{"compound": "KLaO2", "space_group": "R-3m", "method": "r2SCAN", "absolute value of the nuclear quadrupole coupling constant of lanthanum [MHz]": 91.7, "highest pure quadrupole resonance frequency of lanthanum [MHz]": 19.6, "electric field gradient Vzz at O [×10²¹ V/m²]": 1.10, "quadrupole asymmetry parameter for oxygen": 0.00, "absolute value of the nuclear quadrupole coupling constant of oxygen [MHz]": 0.678, "highest pure quadrupole resonance frequency of oxygen [MHz]": 0.204}